* BaPtBiO6 [P-31m]: DFT (PBEsol) atomic volume 16.1 Å3/atom
* TcPdO4 [P2_1/c]: r2SCAN meta-GGA atomic volume 10.9 Å3/atom